Simulation summary

- hydroxylated monoclinic HfO2(-111), with 2.3 terminal OH and 2.3 bridging OH per nm², surface O atom (bonded to 3 Hf, and to Mo of the adsorbate; 1.1 Å below the adsorbate-free surface's top heavy atom) beside the adsorbed product of the step O-H* + MoOCl4 → O-MoOCl3* + HCl, coverage 0.76 per nm²: r²SCAN+rVV10 (remark: the product may have lower forms) shortest bond length O-Hf 2.18 Å, longest bond length O-Hf 2.34 Å, bond length O-Mo (to the adsorbate) 2.25 Å